First-principles data

[DFT-PBEsol] La-Y-Bi compound LaYBi (P4/nmm), (100) surface plane, 11.5 Å film: surface energy γ = 1.00 J/m2
[SevenNet-l3i5+D3(BJ) (machine-learned potential)] Ca2PbBr6 (calcium lead bromide) (P-31m), (10-10) surface plane, 12.6 Å film: surface energy γ = 0.41 J/m2
[optB88-vdW] Ta-Ni compound TaNi5 (C2/m), (100) surface plane, 3.8 Å film (remark: doubtful: it includes the strain energy of another functional's geometry): surface energy γ = 2.84 J/m2
[OFR2] RhNiSi4 (rhodium nickel silicide) (R-3m), (11-20) surface plane, 7.8 Å film (remark: doubtful: it includes the strain energy of another functional's geometry): surface energy γ = 1.37 J/m2
[MS0] Ti2Pd2Sn (R-3m), (10-11) surface, 11.1 Å film (remark: doubtful: it includes the strain energy of another functional's geometry): surface energy γ = 1.80 J/m2
[DFT-PBEsol] ZnSiSb2 (I-42d), (110) surface, 6.4 Å film: surface energy γ = 0.63 J/m2
[r2SCAN+D3(BJ)] La6AlSb2 (P-62m), (10-10) surface, 14.7 Å film: surface energy γ = 0.96 J/m2
[PET-MAD-S 1.6 (machine-learned potential)] PdAl4Si (palladium aluminum silicide) (I41/amd), (110) surface plane, 4.2 Å film: surface energy γ = 1.22 J/m2
[optB88-vdW] NiLaGeN(100) surface (P4/nmm), 7.6 Å film (remark: doubtful: it includes the strain energy of another functional's geometry): surface energy γ = 1.49 J/m2
[SevenNet-l3i5 (machine-learned potential)] Pt-Cu compound Pt2Cu (Cmcm), (100) surface plane, 7.5 Å film: surface energy γ = 1.46 J/m2
[DFT-HSE06] Nb-Fe-Pd compound Nb2FePd (P4/mmm), (110) surface plane, 6.0 Å film (remark: doubtful: it includes the strain energy of another functional's geometry): surface energy γ = 2.19 J/m2
[PET-OMat-S (machine-learned potential)] ZrTiN (zirconium titanium nitride) (C2/m), (010) surface plane, 4.7 Å film: surface energy γ = 1.99 J/m2
[HISS] SrYPt2P2 (P-3m1), (11-20) surface, 6.1 Å film (remark: doubtful: it includes the strain energy of another functional's geometry): surface energy γ = 1.39 J/m2
[BEEF-vdW] Zr-Ni-In compound Zr2Ni2In (Cmmm), (100) surface plane, 7.8 Å film (remark: doubtful: it includes the strain energy of another functional's geometry): surface energy γ = 1.82 J/m2
[MS-B86bl] alpha-AuTi(100) surface, 9.9 Å film (remark: doubtful: it includes the strain energy of another functional's geometry): surface energy γ = 1.96 J/m2
[DFT-PBEsol] Cr-Ir compound CrIr (P4/mmm), (110) surface plane, 9.3 Å film (remark: doubtful: the cells may be in different spin or electronic states, so their differences needn't come from the stated change): surface energy γ = 3.41 J/m2
[PBEsol+D4] UPS (P4/nmm), (100) surface, 7.4 Å film (remark: doubtful: it includes the strain energy of another functional's geometry): surface energy γ = 1.78 J/m2
[DFT-PBEsol] ScCuSSe (C2/m), (001) surface, 11.7 Å film: surface energy γ = 0.30 J/m2
[DFT-PBEsol] Ta-Nb-Mn compound Ta3Nb4Mn (P4/mmm), (110) surface plane, 6.8 Å film: surface energy γ = 2.53 J/m2
[DFT-PBEsol] Au-Cu compound AuCu5 (Cmmm), (100) surface plane, 7.3 Å film: surface energy γ = 1.72 J/m2
[MS-PBEl] Ba2SiO2S2 (P21/m), (010) surface, 9.1 Å film (remark: doubtful: it includes the strain energy of another functional's geometry): surface energy γ = 0.40 J/m2
[DFT-PBEsol] Mn-Co-Zn compound Mn2CoZn (P4mm), (110) surface plane, 8.0 Å film (remark: doubtful): surface energy γ = 2.50 J/m2
[DFT-r2SCAN] Tl2CdGeS4 (I-42m), (100) surface, 7.7 Å film: surface energy γ = 0.20 J/m2
[DFT-PBEsol] Ru-Rh-Pt compound Ru2RhPt (P4mm), (110) surface plane, 7.6 Å film: surface energy γ = 2.97 J/m2
[DFT-PBEsol] TaMo8 (I4/mmm), (110) surface, 20.0 Å film: surface energy γ = 3.16 J/m2
[DFT-PBEsol] alpha-UB2C(001) surface, 4.1 Å film: surface energy γ = 3.36 J/m2
[DFT (LDA)] V-Cr compound V8Cr (I4/mmm), (101) surface plane, 11.1 Å film (remark: doubtful: it includes the strain energy of another functional's geometry): surface energy γ = 3.08 J/m2
[DFT (LDA)] Ni-Cu-Al compound Ni3Cu2Al (P-3m1), (0001) surface plane, 12.3 Å film (remark: doubtful: it includes the strain energy of another functional's geometry): surface energy γ = 2.44 J/m2
[DFT-HSE06] Ir2Co (C2/m), (100) surface, 18.6 Å film (remark: doubtful: it includes the strain energy of another functional's geometry): surface energy γ = 2.81 J/m2
[PET-MAD-S 1.6 (machine-learned potential)] ordered Sr0.5Ca1.5Zn(110) surface (P4mm), 10.5 Å film: surface energy γ = 0.56 J/m2
[DFT (LDA)] La2AlSi (lanthanum aluminum silicide) (P21/m), (100) surface plane, 17.5 Å film (remark: doubtful: it includes the strain energy of another functional's geometry): surface energy γ = 1.19 J/m2
[DFT-HSE06] ScAuZnAl (F-43m), (110) surface, 11.4 Å film (remark: doubtful: it includes the strain energy of another functional's geometry): surface energy γ = 1.08 J/m2